Simulation summary

r2SCAN predicts that a pair of substitutional Ag and S atoms on the Cu sublattice of Cu (copper) (Fm-3m, no. 225) (supercell, N_sites = 108) has a d(Ag–S) in the lowest-energy structure found of 2.79 Å.